Calculated properties

Sn6 cluster adsorbed on monolayer MoSe2, unreacted with the surface / GGA-PBEsol (remark: the same calculation in r2SCAN+rVV10 missed its lab check) / energy of the heaped or upright form less the flat-lying form -1.50 eV
Ta-for-Al substitution at the coincidence-type interphase boundary between (110)-oriented NiAl and (0001)-oriented Ru, most stable site, one solute atom per 0.93 nm², matched at 8:15 surface cells, rotated by 30°, Ru strained by -0.2% and -2.2% / r²SCAN (remark: an idealized interface, with no sites tried inside the Ru) / shortest Ta-Ru distance from the solute 2.40 Å / shortest Ta-Ni distance from the solute 2.51 Å / shortest Ta-Al distance from the solute 2.83 Å / Bader charge of the Ta solute 1.23 e / Voronoi volume of the Ta solute 13.2 Å³
ScAl3 [Pm-3m], Ni randomly substituted for Al, 2.9 per 100 lattice sites, or 4% of the Al sites / GGA-PBEsol / density of states at the Fermi level 0.33 states/(eV atom)
SrTiO3 with an amorphous structure, reaction Sr-O + H2 → Sr-H + H-O of one molecule with one Sr-O bond, at one 2.55 Å bond picked for a low transition state, with the attacked Sr bonded to 8 O, and the leaving O to 2 Ti and 2 Sr at angles of 99°, 118° and 155° to the bond / transition-state theory on r²SCAN+rVV10 (remark: not checked against measurements; a learned potential made the glass; other bonds change too; reducing the cations instead may be far more favourable; the attacked bond doesn't fully break; no tunnelling or back reaction) / log10 of the prefactor in s⁻¹ (including the zero-point term, 25 °C) 14.0 / log10 of the prefactor in s⁻¹ (including the zero-point term, 400 °C) 13.3 / log10 of the prefactor in s⁻¹ (including the zero-point term, 900 °C) 13.1
reaction Ir(cyclo[CCH2CH2CHCHCH2CH2CH])(Cp)* → Ir(Cp)* + cyclo[CCH2CH2CHCHCH2CH2CH]* on Ir(211) / rev-vdW-DF2 (remark: the barrier may be far too high, as the path may not begin at the reactant's lowest pose) / Ir-C distance in the transition state (breaking bond) 2.77 Å / magnitude of the transition state's imaginary frequency (rigid slab) 45 cm-1 / net Bader charge on the adsorbate in the transition state -0.29 e / zero-point correction to the forward barrier -0.12 eV
HfO2 [Pca21], Y on Hf's site, charge +1, spin 1, about C1 symmetry, nucleus: Y with 7 O at 2.14 to 2.41 Å, part of the defect, 4.63 Å from the atom with the most spin / r²SCAN on HSE06 geometries (remark: a lower, rearranged state exists; the defect's images may have set the spin's place; the electron may be partly the host's own) / net spin on the atom (in its Voronoi cell) 0.002 electrons
Ge–Ge bond cleavage by water in the Ge cluster model Ge(GeH3)(OH)2-GeH3 in the aqueous phase, 4 further explicit waters, in pure water, associative path / LC-ωPBE-D3(BJ)/SMD//B3LYP-D4 (remark: this method missed its lab check; in ωB97M-V/SMD it lies below a neighboring minimum, so is no barrier from that side) / Gibbs energy of the first transition state relative to the separated reactants (Ge-O forms and 2 H transfers, 25 °C) 93.7 kJ/mol / Gibbs energy of the second transition state relative to the separated reactants (Ge-Ge breaks, 25 °C) 146.1 kJ/mol / Gibbs energy of the third transition state relative to the separated reactants (H transfer, 25 °C) 142.9 kJ/mol
(10-10) surface of α-quartz SiO2 bearing 7.6 vicinal silanols per nm², band of the Si-O stretch of OH bonded to Si (mixed with the motion of the slab's own bonds; the 3rd highest in wavenumber of 3 such; one mode per cell) at the reacting site after the step O-H* + HfCl4 → O-HfCl3* + HCl, 1.3 nm² cell / r²SCAN+rVV10 (remark: the product may have lower forms) / mean length of the stretching bonds 1.641 Å / Cartesian force constant between the bond's two atoms (along the bond) 24.4 eV/Å² / share of the named motion in the band 66 %